First-principles data

Within LDA, Al4PtCuMo8Nb2 [Cm] (remark: doubtful: it includes the strain energy of another functional's geometry) is found to have a mixing energy relative to NbMo4CuAl2 and NbMo4PtAl2 in the Pm structure of -10.37 meV/atom.